FeSi in Pm-3m, +1.5% biaxial strain in the (111) plane / r2SCAN / E_strained − E_unstrained 5.513 meV atom⁻¹ / average in-plane stress (σxx + σyy)/2 (tensile > 0) 5.829 GPa
TiAu4 in Pnma, ε_biax = +1.5% in the (001) plane / PBEsol (remark: doubtful) / E_strained − E_unstrained 6.300 meV atom⁻¹
TiO2(B) in C2/m, -0.5% uniaxial strain along [100] / CHGNet 0.3.0 (machine-learned potential) / E_strained − E_unstrained 0.133 meV atom⁻¹ / uniaxial stress (+ tensile, − compressive) -0.682 GPa
beta-Li3TaO4, -3% strain along [100], no Poisson relaxation / MACE-MPA-0 (machine-learned potential) / E_strained − E_unstrained 4.274 meV atom⁻¹ / uniaxial stress (+ tensile, − compressive) -4.977 GPa
MnP-type MoAs in Pnma, shear strain of +4.5% between the [001] and [010] directions / SevenNet-l3i5 (machine-learned potential) / E_strained − E_unstrained 4.219 meV atom⁻¹ / tangential stress 1.827 GPa
Ca6AlSnO2 in Fm-3m, ε_biax = +1.5% in the (001) plane / PET-MAD-S 1.6 (machine-learned potential) / E_strained − E_unstrained 3.385 meV atom⁻¹ / average in-plane stress (σxx + σyy)/2 (tensile > 0) 1.576 GPa
Sn2Te3 in R-3m, ε_biax = +1.2% in the (0001) plane / r2SCAN+rVV10 (remark: doubtful) / E_strained − E_unstrained 1.842 meV atom⁻¹
tetragonal LaVO4, ε_biax = +0.75% in the (001) plane / CHGNet 0.3.0 (machine-learned potential) / E_strained − E_unstrained 0.605 meV atom⁻¹ / average in-plane stress (σxx + σyy)/2 (tensile > 0) 0.829 GPa
NbAs2 in C2/m, -2% biaxial strain in the (100) plane / SevenNet-l3i5+D3(BJ) (machine-learned potential) / E_strained − E_unstrained 8.973 meV atom⁻¹ / average in-plane stress (σxx + σyy)/2 (tensile > 0) -4.108 GPa
InBi in P-6m2, -2% uniaxial strain along [0001] / PET-OMAD-S (machine-learned potential) (remark: doubtful: it relaxed to a cell whose proportions differ from the given one's by over 8%) / E_strained − E_unstrained 1.885 meV atom⁻¹ / uniaxial stress (+ tensile, − compressive) -1.108 GPa
Sr2AgHgBi2 in P3m1, +1.5% (0001) biaxial strain, out-of-plane dimension fixed / MACE-MPA-0 (machine-learned potential) / E_strained − E_unstrained 3.331 meV atom⁻¹ / average in-plane stress (σxx + σyy)/2 (tensile > 0) 1.069 GPa
LuHI2 in P63/mmc, [11-20] axis strained uniaxially by +1.6% / rev-vdW-DF2 / E_strained − E_unstrained 1.510 meV atom⁻¹ / uniaxial stress (+ tensile, − compressive) 1.224 GPa
La6TiNbBi10 in P-31m, +0.5% biaxial strain in the (0001) plane / PET-OMAD-S (machine-learned potential) / E_strained − E_unstrained 0.464 meV atom⁻¹ / average in-plane stress (σxx + σyy)/2 (tensile > 0) 0.507 GPa
ScPt5In2 in I4/mmm, -0.75% biaxial strain in the (001) plane / PET-OMAD-S (machine-learned potential) / E_strained − E_unstrained 1.176 meV atom⁻¹ / average in-plane stress (σxx + σyy)/2 (tensile > 0) -1.597 GPa
BaAl4O7 in C2/c, +3.6% strain along [001], no Poisson relaxation / HSE06 (remark: doubtful: two programs disagree under PBEsol) / E_strained − E_unstrained 10.56 meV atom⁻¹
CaTiIrAl in P4/nmm, ε_biax = -1.5% in the (110) plane / PBEsol / E_strained − E_unstrained 4.866 meV atom⁻¹ / average in-plane stress (σxx + σyy)/2 (tensile > 0) -2.962 GPa
Ge5C7 in Cm, ε_biax = -1.2% in the (001) plane / r2SCAN (remark: doubtful) / E_strained − E_unstrained 3.623 meV atom⁻¹
InGa3Al2N6 in R3, -3% biaxial strain in the (11-20) plane, other dimensions held / PET-OMat-S (machine-learned potential) / E_strained − E_unstrained 28.32 meV atom⁻¹ / average in-plane stress (σxx + σyy)/2 (tensile > 0) -13.42 GPa
WFe2Ni in P4/mmm, ε_biax = +0.8% in the (001) plane / LDA (remark: doubtful) / E_strained − E_unstrained 1.693 meV atom⁻¹ / average in-plane stress (σxx + σyy)/2 (tensile > 0) 3.041 GPa
Fe2CoCuB4 in Imm2, -2.4% uniaxial strain along [100], other dimensions held / MACE-MPA-0 (machine-learned potential) / E_strained − E_unstrained 4.952 meV atom⁻¹ / uniaxial stress (+ tensile, − compressive) -8.754 GPa
CdTiO3 in Pna21, ε_biax = -2.25% in the (010) plane / r2SCAN+rVV10 / E_strained − E_unstrained 13.53 meV atom⁻¹ / average in-plane stress (σxx + σyy)/2 (tensile > 0) -8.819 GPa
NiAs-type NbS, [11-20] axis strained uniaxially by -0.75% / MACE-MPA-0 (machine-learned potential) / E_strained − E_unstrained 0.414 meV atom⁻¹ / uniaxial stress (+ tensile, − compressive) -1.129 GPa
Hf10Ga6N in P-31m, shear strain of +1.5% between the [11-20] and [1-100] directions / PET-MAD-S 1.6 (machine-learned potential) / E_strained − E_unstrained 1.027 meV atom⁻¹ / tangential stress 1.229 GPa
rock-salt YN in Fm-3m, +1.5% strain along [001], no Poisson relaxation / r2SCAN / E_strained − E_unstrained 3.244 meV atom⁻¹ / uniaxial stress (+ tensile, − compressive) 4.589 GPa